Calculated properties

Crystal  Space group  System  Theory  Remark  Result
rhombohedral bismuth triselenide  -  Bi-site Au (Au_{Bi})  r2SCAN+rVV10  -  distance from the Au atom to its nearest neighbour, Se (charge +2) 2.52 Å; displacement of the Au atom from the lattice site (charge +2) 0.35 Å; distance from the Au atom to its nearest neighbour, Se (charge 0) 2.54 Å; displacement of the Au atom from the lattice site (charge 0) 0.26 Å; distance from the Au atom to its nearest neighbour, Se (charge -2) 2.51 Å; displacement of the Au atom from the lattice site (charge -2) 1.24 Å
Si diffusion along the coincidence-site-lattice interface between Rh(111) and Al-terminated α-Al2O3(0001)  -  domain-matched at 3:1 surface unit cells, 30° twist, Al2O3 carrying strains of -2.2% and -2.2%  GGA-PBEsol  the same calculation in r2SCAN missed its lab check; an idealized interface; the cell's two interfaces act on each other across the thin layer  activation energy including any defect formation (along [-101]) 2.34 eV; activation energy including any defect formation (along [1-21]) 2.34 eV; activation energy in the easiest direction minus the bulk's -0.90 eV; activation energy in the easiest direction minus the bulk's, plus the segregation energy -1.30 eV
NiCl2 (bulk)  R-3m  etch reaction NiCl2(s) + 2 NH3(g) → Ni(NH2)2(g) + 2 HCl(g)  HSE06-D3(BJ)//r2SCAN+rVV10  only r2SCAN+rVV10 has a lab check's verdict; another spin state is close in energy  overall reaction energy per atom removed 4.69 eV
Int-1 in the solution-phase oxidation of the Ge-Si bond in the SiGe model GeH(OH)2-SiH3 by H2O2 in water  -  3 further explicit waters, etchant at 1 mol/L, multistep oxidation; at this point: with the bond whole  ωB97M-V/SMD//B3LYP-D4  -  Ge-Si Wiberg bond order (bond to the leaving group) 0.43; intrinsic atomic orbital charge on the central Ge 0.72 e; intrinsic atomic orbital charge on the leaving Si 0.82 e
Hf(NEtMe)4 adsorbed on Ge(100)-(2×1), with one OH and one H on each dimer, and every OH on the same side of the row  -  not dissociated, surface concentration 0.39E14 cm-2  r2SCAN+rVV10  at best metastable, as a reacted form is lower in r2SCAN+rVV10  deformation energy of the surface 0.16 eV; deformation energy of the adsorbate 0.68 eV; interaction energy of the deformed adsorbate and surface -2.13 eV; nonlocal dispersion term of the adsorption energy -0.77 eV
monoclinic ZrO2  P21/c  interstitial C, net spin 0 μB at charge +2 and 1 μB at charge +1  r²SCAN  one charge is never the lowest (negative U); from an extrapolated curve; such barriers missed their lab check, and real ones can be far lower  classical capture barrier from the configuration-coordinate curves (electron capture at charge +2) 0.02 eV
alpha-quartz GeO2  P3121  Al on Ge's site, net spin 2 μB at charge +1 and 1 μB at charge 0, in a metastable form at charge +1  HSE  such values missed their lab check  effective phonon energy (charge +1, along the +1/0 configuration coordinate) 28 meV; relaxation energy (charge 0, from the geometry of charge +1) 1.14 eV; Huang Rhys factor (charge 0, from the geometry of charge +1) 29; effective phonon energy (charge 0, along the +1/0 configuration coordinate) 32 meV; emission width at 0 K (electron capture at charge +1) 0.45 eV
a-InGaO (In:Ga = 1:1)  -  O atom (bonded to 2 In and 1 Ga; 3.64 Å from the defect) at an O vacancy with one H 3.2 Å away (charge -1; as H on metal; the missing O was bonded to 3 In and 1 Ga; the metals nearest to the vacant site are Ga at 1.7 Å, In at 1.8 Å, In at 2.5 Å, Ga at 3.6 Å and Ga at 3.7 Å)  r²SCAN  not checked against measurements; a learned potential made the glass; metals trap two of the electrons, and in HSE06 such forms are almost never as stable as charge +1; without the cell's charged background, about 0.2 eV higher per unit of positive charge; with the core hole its sign may differ  initial-state O 1s binding-energy shift (relative to its element's mean in the defect-free film) 0.04 eV; initial-state O 1s binding-energy shift (relative to the same atom without the defect) 0.03 eV
Sn_5/ML-MoTe2 (ML = monolayer)  -  lowest-energy structure found, unreacted with the surface  r2SCAN+rVV10  this method missed its lab check  binding energy per atom against isolated adatoms (positive if bound) 1.46 eV; energy to detach one atom as an isolated adatom 1.96 eV; binding energy per atom against free atoms (positive if bound) 2.66 eV; energy to split into adsorbed clusters of 3 and 2 atoms 2.25 eV
bare Ti(0001)  -  C atom (bonded to 6 Ti of the surface) of reacted Mo(CO)6 (split into C4MoO4 (on Ti), C (on Ti), O (on Ti) and CO (on Ti)), coverage 0.84 per nm²  r2SCAN on r2SCAN+rVV10 geometries  other products may be lower  Bader charge of C (ground state) -2.11 e; Bader charge of C (with the core hole, counting its charge) -1.94 e; adsorbate's gain of Bader electrons with the core hole (which overstates the charge transfer) 0.83
α-cristobalite SiO2(101) with 4.9 NH2 per 100 Å²  -  etch step (*O)SiF3 + HCl(g) → *OH + SiClF3(g) (HCl breaking the last Si-O back bond; once the site has reacted with 2 HF), periodic slab with a lateral area of 1.63 nm²  transition-state theory on HSE06-D3(BJ)//r2SCAN+rVV10  r2SCAN+rVV10 missed its lab check on barriers; a higher saddle may lie on the way; a proton is already shared or passed in the adsorbed state; the surface is metastable, as it has a lower form  log10 of the rate constant of crossing the barrier in s⁻¹ (from the adsorbed state, 25 °C) -16.9; log10 of the rate constant of crossing the barrier in s⁻¹ (from the adsorbed state, 250 °C) -4.1; log10 of the rate constant of crossing the barrier in s⁻¹ (from the adsorbed state, 600 °C) 2.8
H interstitial at the SiO2/Si0.75Ge0.25(110) interface (Si0.75Ge0.25 strained to Si)  -  z = 0.4 Å into a-SiO2 (z = 0 at interface 1), nearest bonded atoms 1 Si at q = +1 and 1 Si at q = -1  TASK  one site in one model; its rebonding leaves an atom further out short of a bond; the same calculation in HSE06 missed its lab check  effective correlation energy U (charge 0) -1.01 eV